Computed values

crystal & space group & functional & remark & result \\
\hline
MnAg3 & I4/mmm & GGA-PBEsol & not the ground state & net magnetic moment μ 1.1 μB per atom \\
RuSi2 & Immm & LDA & - & volume per atom 14 Å³/atom \\